Computed values

- monoclinic SnSiTe₃ in C2/m: HSE06 calculated least direct gap 0.59 eV
- CaNb3O6 in Immm: HSE06 calculated least direct gap 0.50 eV, calculated band gap with spin-orbit coupling 0.47 eV
- monoclinic AgCdAlTe₃ in Cm: HSE06 calculated least direct gap 1.33 eV
- rhombohedral Ag₃AuO₂ in R3̄m: HSE06 calculated least direct gap 1.60 eV